Calculated properties

1. the gas-phase dissociative ionization e⁻ + TeF2 → TeF⁺ + F + 2 e⁻: r2SCAN-D4//ωB97X-D3(BJ) (remark: not checked against measurements) thermochemical threshold energy at 0 K 12.76 eV
2. gas-phase dissociative electron attachment e⁻ + AsHMe2 → AsHMe + CH3⁻: ωB97M-V//ωB97X-D3(BJ) (remark: not checked against measurements) thermochemical threshold energy at 0 K 2.64 eV
3. the gas-phase ion-pair formation e⁻ + RuOCl4 → RuOCl3⁺ + Cl⁻ + e⁻: r2SCAN-D4//ωB97X-D3(BJ) (remark: not checked against measurements) thermochemical threshold energy at 0 K 7.51 eV
4. gas-phase dissociative ionization e⁻ + Al(C5Me5)Me → Al(C5Me5)⁺ + CH3 + 2 e⁻: ωB97M-V//ωB97X-D3(BJ) (remark: not checked against measurements) thermochemical threshold energy at 0 K 8.14 eV
5. the gas-phase dissociative electron attachment e⁻ + RuMeCl → RuCl + CH3⁻: r2SCAN-D4//ωB97X-D3(BJ) (remark: not checked against measurements; a ground state's spin is unsure) thermochemical threshold energy at 0 K 2.42 eV
6. gas-phase ion-pair dissociation e⁻ + HfClBr2 → HfClBr⁺ + Br⁻ + e⁻: PBE0-D3(BJ)//ωB97X-D3(BJ) (remark: not checked against measurements) thermochemical threshold energy at 0 K 8.65 eV
7. the gas-phase dissociative ionization e⁻ + NHBr → NBr + H⁺ + 2 e⁻: r2SCAN-D4//ωB97X-D3(BJ) (remark: not checked against measurements) thermochemical threshold energy at 0 K 16.91 eV
8. gas-phase EI fragmentation pathway BOCl + e⁻ → BO + Cl⁺ + 2e⁻: PBE0-D3(BJ)//ωB97X-D3(BJ) (remark: not checked against measurements) thermochemical threshold energy at 0 K 18.14 eV
9. gas-phase EI fragmentation pathway BHCl + e⁻ → BCl + H⁺ + 2e⁻: r2SCAN-D4//ωB97X-D3(BJ) (remark: not checked against measurements) thermochemical threshold energy at 0 K 16.61 eV
10. gas-phase dissociative electron attachment e⁻ + SnMe(CF3) → SnMe + CF3⁻: ωB97M-V//ωB97X-D3(BJ) (remark: not checked against measurements) thermochemical threshold energy at 0 K 0.69 eV
11. dissociative electron attachment to gas-phase B(OH) giving B⁻ + OH: r2SCAN-D4//ωB97X-D3(BJ) (remark: not checked against measurements) thermochemical threshold energy at 0 K 6.06 eV
12. gas-phase dissociative ionization e⁻ + SnH2Me2 → SnHMe2 + H⁺ + 2 e⁻: r2SCAN-D4//ωB97X-D3(BJ) (remark: not checked against measurements) thermochemical threshold energy at 0 K 16.72 eV